Simulation summary

Q: What does DFT-r2SCAN give for the (101) surface of Ga6Sn (P4/nbm) (9.4 Å film)?
A: The specific surface energy is 0.48 J/m^2.

Q: What does r2SCAN+SOC give for Ag2Ba3Mg(110) (P4/mmm) (thickness t = 5.7 Å) (remark: doubtful: it includes the strain energy of another functional's geometry)?
A: The specific surface energy is 0.39 J/m^2.

Q: What does DFT (LDA) give for the (110) surface of AgAs2 (P21/c) (11.9 Å film) (remark: doubtful: it includes the strain energy of another functional's geometry)?
A: The specific surface energy is 0.80 J/m^2.

Q: What does DFT-r2SCAN give for the (001) surface of RbAgS3 (C2/c) (7.0 Å film)?
A: The specific surface energy is 0.14 J/m^2.